Compound & Symmetry & Case & Method & Intragrain lattice thermal conductivity along a for a grain size of 100 nm [W/(m K)] & b-axis lattice thermal conductivity of a single 100 nm grain [W/(m K)] & c-axis κ$_{ph}$ within one 100 nm crystallite [W/(m K)] \\
\hline
manganese iron fluoride MnFe$_2$F$_6$ & P4$_2$/mnm & T/K = 300 & r2SCAN+U & 4.8 & 4.8 & 6.5 \\
LiAlSe2 (lithium aluminum selenide) & #33 & evaluated at temperature T = 600 K & DFT (r2SCAN) & 2.5 & 2.2 & 2.6 \\
strontium copper oxide SrCu$_2$O$_3$ & Cmmm & T/K = 300 & DFT (r2SCAN) & 9.0 & 5.3 & 3.1 \\
SrCaMgBi2 & Cmc21 & at 600 K & r2SCAN+rVV10 & 0.81 & 0.55 & 0.45 \\
WOF$_3$ & P2$_1$2$_1$2$_1$ & T/K = 600 & r2SCAN+U & 0.95 & 1.6 & 1.2 \\
IrSiS & P21/c & at 600 K & DFT (r2SCAN) & 6.0 & 8.3 & 7.0 \\
LaAs2 & P21/c & at 600 K & r2SCAN+rVV10 & 2.0 & 1.5 & 1.8 \\
AlScCO & R-3m & T/K = 300 & DFT (r2SCAN) & 11 & 11 & 6.3 \\